First-principles data

- Ba2InGa4Al3 (P-4m2): DFT-r2SCAN stiffness coefficient c11 89.7 GPa, stiffness coefficient c12 32.7 GPa, stiffness coefficient c13 33.1 GPa, stiffness coefficient c33 105 GPa, stiffness coefficient c44 39.9 GPa, stiffness coefficient c66 37.8 GPa
- Mg8Pd2Al (C2/m, monoclinic): DFT-r2SCAN small-sphere absorption in water over the 400–700 nm range 10 μm²/μm³, small-sphere absorption in water over the 700–1350 nm range 1.9 μm²/μm³
- K2NaInI4 (P2/m, monoclinic): r2SCAN+rVV10 shifted to the HSE06 gap 589 nm refractive index along an indicatrix axis inclined at 8° to a 2.02, refractive index n along [010] at λ = 589 nm 2.04, refractive index n for 589 nm light polarised almost normal to the a–b plane 2.05
- LaCuFeO4(O2) (P1, triclinic): r2SCAN+U stiffness coefficient c24 -4.0 GPa, stiffness coefficient c25 0.0 GPa, stiffness coefficient c26 -19.2 GPa, stiffness coefficient c34 -0.6 GPa, stiffness coefficient c35 -22.1 GPa, stiffness coefficient c36 -11.7 GPa
- LaMgSi (I4/mmm, tetragonal): DFT-r2SCAN mean ε2 over 800–2500 nm (interband only, no Drude term) 24
- C12H12Ag2N8Zn (P-421c): r2SCAN+rVV10 shifted to the HSE06 gap long-wavelength index of refraction 1.78, high-frequency relative permittivity 3.16, n at 589 nm 1.81, static electronic birefringence 0.015, optical birefringence at 589 nm 0.010, Abbe number 31
- Ba6Pt2AgAu (R3, rhombohedral): DFT-r2SCAN average net Bader charge per Ba atom 1.08 e, average net Bader charge per Pt atom -1.78 e, average net Bader charge per Ag atom -1.37 e, average net Bader charge per Au atom -1.52 e
- NaNpCl5 (C2/c, monoclinic): r2SCAN+U occupation n_6d per Np atom 2.1, occupation n_5f per Np atom 3.8, centroid of the occupied Np 5f PDOS (E_VBM = 0) -0.97 eV, occupation n_3p per Cl atom 5.4, centroid of the occupied Cl 3p PDOS (E_VBM = 0) -1.68 eV
- SrPt(BO3)2 (R-3, rhombohedral): DFT-r2SCAN heat of formation -2.22 eV atom⁻¹
- Tl3SmSb2Se6 (C2/m, monoclinic): r2SCAN+rVV10 heat of formation -0.79 eV atom⁻¹
- NaTaO2 (P63/mmc, hexagonal): r2SCAN with spin–orbit coupling band gap E_g including spin-orbit coupling (r2SCAN) 1.76 eV
- Cu2CdSnTe3S (Cm, monoclinic): r2SCAN+rVV10 average net Bader charge per Cu atom 0.31 e, average net Bader charge per Cd atom 0.65 e, average net Bader charge per Sn atom 0.93 e, average net Bader charge per Te atom -0.45 e, average net Bader charge per S atom -0.87 e
- Sc2PtZn (P4/mmm, tetragonal): DFT-r2SCAN Drude plasma frequency 5.01 eV, √⟨v_F²⟩ 5.70 ×10⁵ m/s, bulk resistivity × electron mean free path 11.7 ×10⁻¹⁶ Ω m², minimum plasma frequency 4.17 eV, plasma frequency along the direction where it is highest 5.38 eV, ρ × λ (best axis) 10.4 ×10⁻¹⁶ Ω m²
- Mg2PtSi (P63/mmc): DFT-r2SCAN density of states at the Fermi level with spin-orbit coupling 0.20 per eV per atom, cohesive energy including spin-orbit coupling 3.96 eV atom⁻¹
- Cr2NiPt5 (Pbam, orthorhombic): DFT-r2SCAN Drude plasma frequency 3.68 eV, √⟨v_F²⟩ 3.10 ×10⁵ m/s, bulk resistivity × electron mean free path 13.1 ×10⁻¹⁶ Ω m², minimum plasma frequency 3.40 eV, plasma frequency along the direction where it is highest 3.82 eV, ρ × λ (best axis) 11.9 ×10⁻¹⁶ Ω m²
- C4H10INO (P21/c, monoclinic): r2SCAN+rVV10 electron effective mass m* 0.94 m0